DFT results

Task: estimate the r²SCAN result for an O atom (bonded to 4 In; 3.14 Å from the defect) at interstitial H (charge -1; as H on metal; nearest metals In at 1.8 Å, In at 2.1 Å, In at 2.3 Å, In at 2.8 Å and In at 3.5 Å) in a-InGaO (In:Ga = 3:1) (remark: not checked against measurements; a learned potential made the glass; usually not the lowest form at this charge; without the cell's charged background, about 0.2 eV higher per unit of positive charge; with the core hole its sign may differ).
Answer: O 1s binding energy shift in the initial-state approximation, relative to the O mean in the pristine film 0.13 eV and defect-induced initial-state shift in the O 1s binding energy of the same atom -0.30 eV

Q: What does r²SCAN give for one I atom captured by the Ti monovacancy in tetragonal titanium trialuminide (I4/mmm, No. 139) (I coordinated by 3 Ti and 9 Al, one Al displaced from its site onto the Ti sublattice, vacancy formation energy included, I referenced to I2 gas and removed Ti to elemental Ti) (remark: not checked against measurements)?
A: The E_sol (no ZPE) is 4.71 eV and the zero-point-corrected energy of solution ΔE_sol is 4.73 eV.

Task: estimate the r²SCAN result for interstitial H at the Σ5 (310)[001] symmetric tilt grain boundary in diamond-cubic Si (most stable interstitial site, charge 0, one solute atom per 0.94 nm²) (remark: not checked against measurements).
Answer: E_seg relative to an interstitial site in bulk Si (negative if bound) -0.52 eV

Task: estimate the r2SCAN on HSE06 geometries result for the Si_Al–Va_N center in aluminum nitride (charge -3, spin 1/2, about Cs symmetry, nucleus: Al with 4 N at 1.81 to 1.93 Å, 3.24 Å from the atom with the most spin, mean of 2 alike) (remark: the isotropic part lacks core polarization).
Answer: a_iso(²⁷Al) -5.20 MHz and ²⁷Al anisotropic hyperfine constant b (A∥ = a + 2b) 0.23 MHz

Q: What does r2SCAN+rVV10 give for Pca2₁ ZrO2 with La on 6.25% and Ta on 6.25% of the cation sites ((001) thin film under +2% biaxial strain, one quasirandom Zr28La2Ta2O64 supercell)?
A: The average polar anion displacement relative to the fluorite structure is 0.248 Å.

Q: What does HISS give for a Ge dangling bond, two Ge and one Si backbonds, near the SiO2/Si0.25Ge0.75(001) interface with relaxed Si0.25Ge0.75 (0.5 Å into the Si0.25Ge0.75 from interface 2, total charge +1, reaction: Ge-H → bare Ge + H in a nearby bond) (remark: one path at one site in one model; the same calculation in HSE06 missed its lab check)?
A: The transition-state energy relative to the neutral passivated site and a hole at the valence-band top of Si0.25Ge0.75 is 2.72 eV.

Task: estimate the r²SCAN result for the recoil ejection of GeH from the surface of Si0.5Ge0.5(100), mixed dimers with OH on Si and H on Ge, on alternate sides of the dimer row (1.22 nm² cell, 0 K, initial velocity along the outward normal given to the whole GeH unit, which is anchored by 3 Ge-Si bonds and whose Ge sits 2.14 Å below the top atom) (remark: not checked against measurements).
Answer: ΔE for removal of neutral GeH to infinity (all atoms frozen) 6.26 eV

Task: estimate the HSE06 result for the Ga_Ge–Si_Ge center in rutile germanium dioxide (P4_2/mnm, No. 136) (charge 0, spin 1/2, about Cs symmetry, nucleus: O with 1 Si at 1.84 Å, 1 Ge at 2.05 Å and 1 Ga at 2.08 Å, with the most spin).
Answer: isotropic ¹⁷O hyperfine constant A_iso -56.2 MHz, A_dip(¹⁷O) (A∥ = A_iso + 2A_dip) -121 MHz, e²qQ/h for ¹⁷O -11.0 MHz, asymmetry of the EFG tensor 0.44, site spin magnetisation (Voronoi-cell integration) 0.783 electrons and s-orbital spin population in the atom's PAW sphere 0.013 electrons